According to DFT-PBEsol, a 5-atom zinc cluster supported on the bare (10-10) surface of wurtzite ZnO (lowest form found, unreacted with the surface) (remark: the same calculation in r2SCAN+rVV10 missed its lab check) has a binding energy per atom against isolated adatoms (positive if bound) of 0.15 eV, an energy to detach one atom as an isolated adatom of 0.14 eV, an energy per atom relative to the bulk metal of 0.53 eV, a binding energy per atom against free atoms (positive if bound) of 1.06 eV and an energy to split into adsorbed clusters of 3 and 2 atoms of 0.91 eV.
According to r²SCAN+rVV10, a loss peak (mostly the antisymmetric Si-O stretch of O bonded to two Si) in the infrared difference spectrum (after less before, reacting groups only, field normal to the surface, 20 cm-1 line width) of the step O-SiMe3* + SiH(NMe2)3 → O-SiH(NMe2)2* + SiMe3(NMe2) (earlier: SiMe3(NMe2) binds at O-H and loses NMe2 as HNMe2) on α-cristobalite SiO2(101) surface with 4.9 single silanol groups per nm² (1.6 nm² cell) (remark: not checked against measurements; the product may have lower forms) has an infrared intensity lost (per cell, as that of one line of the same height) of 300 km/mol.
At the r²SCAN molecular dynamics level, one impact of a neutral 15 eV Ar atom on Si0.5Ge0.5(100)-(2×1), with one Cl on each dimer atom (incident along the normal, aimed at a point 0.1 Å from the highest atom, which is Cl, on a line that passes 0.10 Å from Cl 2.0 Å above the top and 0.75 Å from Ge at the top, slab at 0 K) (remark: not checked against measurements; one trajectory, not a mean) shows a kinetic energy of the reflected Ar of 1.35 eV, a share of its energy that the reflected Ar keeps of 9.0 %, an exit angle of the reflected Ar (from the normal) of 22 degrees and a scattering angle of the reflected Ar (from its incident direction) of 158 degrees.
According to ωB97M-V without VV10//ωB97X-D3(BJ), gaseous SbMe2(OiPr) (name: isopropoxodimethylantimony) has a dipole moment of 0.99 D.
According to G₀W₀@r²SCAN + r²SCAN relaxation energies, C-site Er in orthorhombic Si2CN4 [Aea2, No. 41] (remark: an unsure finite-size correction; the host's gap may be too narrow; a doubtful quasiparticle; not converged with the cell's size; not checked against measurements; 4f levels left out) has a transition level above valence band (+3/+2) of 1.64 eV.
At the HSE06 ΔSCF on r²SCAN+rVV10 geometries level, an O atom (bonded to N and Si of the surface) of adsorbed atomic O on a-Si2N2O carrying 1.7 NH2, 3.4 OH and 3.4 NH groups per square nanometre (coverage 0.85 per nm²) (remark: its lab check passed, but had no case like this; one small patch, and a learned potential made the glass; the surface is metastable, as it has a lower form; a bond of the surface opens) shows a core-level O 1s binding energy (from the vacuum level of the adsorbate-free surface, calibrated to one measured line) of 537.14 eV and a core-level O 1s binding-energy shift (relative to the substrate's own line) of 0.82 eV.
At the CCSD(T) with measured sublimation enthalpies level, the reaction WCl5(g) → W(s) + 5/2 Cl2(g) shows a reaction enthalpy at 298 K of 4.79 eV.
According to DFT-r2SCAN, the complex formed by Si-site Ti and Si-site C in β-Si3N4 [P6_3/m, No. 176] (net spin 0 μB at charge -2 and 1 μB at charge -3, in a metastable form at charge -3) (remark: the spin is unsure) has a mass-weighted displacement ΔQ between the charge states (-2/-3) of 1.52 amu^½ Å and a largest displacement of an atom between the charge states (-2/-3) of 0.19 Å.
According to DFT-r2SCAN, cubic KTaO3 [Pm-3m, No. 221] (cubic perovskite structure, in tension along [111], other stresses relaxed) has a Young's modulus (at small strain) of 276 GPa.
According to HISS, oxygen vacancy in amorphous In–Ta–O (In:Ta = 5:1) (mean over sites) (remark: a learned potential made the glass; not checked against measurements; single trapped electrons weren't searched, and may be lower in hybrids; some of its traps are shallow in r2SCAN, and may ionise in a larger cell; at some sites another trap is over 1 eV lower) has a transition level below conduction band (+2/0) of -0.09 eV and a transition level below conduction band (+2/0, after any downhill hop at each charge) of -0.12 eV.
At the RPBE//r²SCAN+rVV10 level, the reaction OH* + HCOOH → O2CH* + H2O (surface group's replacement) on hydroxylated anatase TiO2(001), with 4.7 terminal OH per nm² (1.28 nm² cell) (remark: not checked against measurements; a higher saddle may lie on the way; the saddle covers only a later part of the step; the saddle covers only part of the step) shows a reverse barrier (from the adsorbed products) of -0.10 eV.
At the r²SCAN+rVV10//rev-vdW-DF2 level, MoO2Cl on Si-precovered (17.7 nm⁻²), Si-terminated Mo3Si(110) (1.35 nm² cell) (remark: the same calculation in rev-vdW-DF2 missed its lab check on clean surfaces; the search may have missed a lower arrangement of the layer; the clean surface was searched harder than the layer) shows a change in adsorption energy from the clean surface (positive if weaker) of 0.43 eV.
At the DFT-r2SCAN level, the complex formed by Zr-site Ta and Zr-site Ca in monoclinic ZrO2 (in its lowest form at each charge) (remark: not checked against measurements) shows a relaxation volume (charge -2, Fermi level at the valence band top) of 6.0 Å³ and a relaxation volume (charge -2, Fermi level at the conduction band bottom) of 5.7 Å³.
At the DFT-HSE06 level, P-site As in tetragonal ordered In0.5Al0.5P [P-4m2, No. 115] (with the pure elements as reservoirs) (remark: not checked against measurements) shows a formation energy with Fermi level in mid gap of 0.14 eV, a most stable charge with Fermi level in mid gap of 0.00 e and a formation energy with Fermi level at valence band top (charge 0) of 0.14 eV.
According to r²SCAN+rVV10 on rescaled rev-vdW-DF2 geometries, Nb substituting for one Ti atom in the first layer of the Ti(0001) surface (remark: the same calculation in rev-vdW-DF2 missed its lab check on pure metals; magnetic, but relaxed without spin; reference state: magnetic, but relaxed without spin) has a segregation energy (from the like site 4.5 Å deep, negative if this site is favored) of -0.05 eV.
At the r²SCAN with half a core hole level, an O atom (neighbours Ga at 1.91 Å (which has 5 O), Ga at 1.92 Å (4 O), Ga at 1.96 Å (4 O); 2.16 Å from the defect) at an O vacancy (charge +2; the missing O was bonded to 3 Ga; nearest metals Ga at 1.9 Å, Ga at 2.4 Å, Ga at 2.7 Å, Ga at 3.0 Å and Ga at 3.2 Å) in amorphous-phase Ga2O3 (1 eV broadening, energy scale calibrated to ZnO's measured peak) (remark: not checked against measurements; a learned potential made the glass) shows a peak cross-section of the O K-edge absorption (1st of 4 peaks) of 1.47 Mb, a peak cross-section of the O K-edge absorption (2nd of 4 peaks) of 1.07 Mb, a peak cross-section of the O K-edge absorption (3rd of 4 peaks) of 0.64 Mb and a peak cross-section of the O K-edge absorption (4th of 4 peaks) of 0.43 Mb.
According to DFT-HSE06, the complex formed by B-site Mg and a B-on-N antisite defect in hexagonal BN (at the measured lattice, charge 0, spin 1/2, about C1 symmetry, nucleus: N with 3 B at 1.45 to 1.47 Å, 2.52 Å from the atom with the most spin) (remark: the sign means little, as η is near 1) has a quadrupole coupling eQVzz/h of ¹⁴N of 0.29 MHz and a field-gradient asymmetry η of 0.90.
At the HSE06//r²SCAN+rVV10 level, an isolated Al adatom on single-layer WS2 (remark: the same calculation in r2SCAN+rVV10 missed its lab check on barriers; the program warned about an electronic state) shows a hopping diffusion barrier in the easiest direction of 0.126 eV.
According to transition-state theory on HSE06//r²SCAN+rVV10 with r²SCAN+rVV10's prefactor, an isolated Si adatom on single-layer MoTe2 (remark: the same calculation in r2SCAN+rVV10 missed its lab check on barriers; functionals disagree on its spin) has a rate per path of hopping in the easiest direction (25 °C) of 1.9e+10 s⁻¹.
According to PBEsol on r²SCAN geometries, one impact of a neutral 50 eV Ar atom on clean m-HfO2(-111) (incident at 55° from the normal, on a line that passes 1.49 Å from O 0.6 Å below the top and 0.70 Å from Hf 0.9 Å below the top, slab at 0 K) (remark: not checked against measurements; one trajectory, not a mean) has a lasting energy change (of the relaxed slab and whatever left it, at rest, over the untouched slab and the free projectile) of 2.26 eV.
According to RPBE on PBEsol geometries, Pd solute substituting for Au at the 60° dislocation with Burgers vector 1/2⟨110⟩ in cubic Au [Fm-3m, No. 225] (Burgers vector 1/2⟨110⟩, line along ⟨110⟩, glide plane (111), one defect per 8.7 Å of line) (remark: the same calculation in r2SCAN missed its lab check in other metals; only the best place tried, as it's hardly bound or is repelled) has a binding energy to the dislocation (positive if they attract) of 0.02 eV.
According to DFT-r2SCAN, an O atom (bonded to 2 In and 1 Zn; 2.72 Å from the defect) at an O vacancy holding one H (charge +1; as H on metal; the missing O was bonded to 2 In and 2 Zn; nearest metals Zn at 1.7 Å, In at 2.0 Å, In at 2.6 Å, Zn at 2.8 Å and Zn at 3.0 Å) in amorphous indium gallium zinc oxide with an atomic ratio of In:Ga:Zn = 5:1:6 (remark: not checked against measurements; a learned potential made the glass; without the cell's charged background, about 0.2 eV higher per unit of positive charge; with the core hole its sign may differ) has an initial-state O 1s binding-energy shift (relative to its element's mean in the defect-free film) of -0.14 eV and an initial-state O 1s binding-energy shift (relative to the same atom without the defect) of 0.22 eV.
According to r²SCAN+rVV10, a single chlorine atom on a pristine suspended graphene membrane (at the transition state for passing through) (remark: bonds of the sheet break open) has a net spin moment of 1 μB.
According to DD-PBE0 on HSE06 geometries, the complex formed by Ga-site Zn and As-site Si in GaAs (charge -1, spin 1/2, about C3v symmetry, nucleus: Ga with 1 Si at 2.38 Å and 3 As at 2.46 to 2.49 Å, 2.38 Å from the atom with the most spin, mean of 3 alike) (remark: the isotropic part lacks core polarization) has an isotropic ⁶⁹Ga hyperfine coupling a of -12.3 MHz and an axial ⁶⁹Ga hyperfine coupling b (A∥ = a + 2b) of 3.31 MHz.
According to TASK, Ti on Si's site near the interface of pseudomorphic Si0.75Ge0.25 on Si(001) (2.0 Å into the Si from interface 1, at a site bonded to 4 Si) (remark: one site in one model) has a transition level above valence band of Si0.75Ge0.25 (0/-1) of 0.63 eV.
According to RPBE, H diffusion along the coincidence interface of Ru(0001) with N-terminated WC-type TaN(0001) (matched at 16:13 surface cells, rotated by 13.9°, TaN strained by 2.2% and 2.2%) (remark: the same calculation in r2SCAN missed its lab check; an idealized interface) has an activation energy including any defect formation (along [2-1-10]) of 0.65 eV, an activation energy including any defect formation (along [01-10]) of 0.65 eV, an activation energy in the easiest direction minus the bulk's of 0.15 eV and an activation energy in the easiest direction minus the bulk's, plus the segregation energy of 0.16 eV.
According to binary-encounter-Bethe (BEB) theory on Hartree-Fock orbitals with an ωB97M-V threshold, gaseous Rh(iPr-amd)(C2H4) (name: (N,N'-diisopropylacetamidinato)(ethylene)rhodium) (remark: not checked against measurements) has a total electron-impact ionization cross section at 50 eV of 33.5 Å², a total electron-impact ionization cross section at 70 eV of 35.8 Å², a total electron-impact ionization cross section at 100 eV of 35.1 Å², a total electron-impact ionization cross section at 200 eV of 28.2 Å², a total electron-impact ionization cross section at 500 eV of 16.7 Å² and a total electron-impact ionization cross section at 1000 eV of 10.2 Å².
At the RPBE//r²SCAN+rVV10 level, the reaction N-H* + SiH2(NEt2)2 → N-SiH2(NEt2)* + HNEt2 (first ligand exchange) on TiN(111), with a full layer of NH in the places of the next N (0.93 nm² cell) (remark: r2SCAN+rVV10 missed its lab check on barriers; a higher saddle may lie on the way; the path ends above the lowest product, and the step's own rise may be far lower) shows an overall barrier (largest rise from any state to a later one, desorption included) of 2.20 eV.
At the ωB97X-D3(BJ) level, the gas-phase oxidative addition of HF to RhCl(PF3) to form RhHClF(PF3) shows an activation entropy at 298 K and 1 bar (from separated reactants, singlet path) of -144.5 J/(mol K) and a zero-point contribution to the activation enthalpy (from separated reactants, singlet path) of -0.8 kJ/mol.
According to r²SCAN+rVV10, zincblende ZnS with 25% Mg cation substitution (stress-free, one quasi-random Zn36Mg12S48 cell) (remark: not checked against measurements) has a lattice constant a of 5.438 Å.
According to LAK on r²SCAN geometries, an O vacancy with one H 3.8 Å away (charge 0; as H on metal; the missing O was bonded to 1 In and 2 Zn; the metals nearest to the vacant site are Zn at 1.8 Å, In at 1.9 Å, Zn at 2.1 Å, Zn at 2.5 Å and Zn at 3.2 Å) in reduced-density amorphous InGaZnO4 (ρ = 5.24 g cm⁻³) (remark: not checked against measurements; a learned potential made the glass; this form is never the stable one in HSE06) has a standard deviation of the whole ESR pattern from In, Ga and H hyperfine splittings of 95.9 mT, a standard deviation of the whole ESR pattern from In, Ga and H hyperfine splittings (without the nucleus that adds most) of 9.1 mT and a participation ratio of the spin (as a share of a cell of about 170 atoms) of 0.056.
According to HSE06 on r²SCAN geometries, cleavage fracture on a (10-10) plane decorated with Si_Al substitutional defects in hexagonal AlN [P6_3mc, No. 186] (wurtzite structure, 1.62 Si per nm² or 1 per 4 primitive cells of the plane, neutral cell, cut between atomic planes 1.79 Å apart, with Al and N outermost on both sides) (remark: not checked against measurements; may depend on the slab's thickness) has a change in the relaxed work of separation per Si atom (its segregation energy from the crystal to the new surface, negative if it embrittles) of -2.82 eV, a relative change in the relaxed work of separation (from the pure crystal's) of -15.6 % and a relaxed work of separation (both faces together) of 3.94 J/m².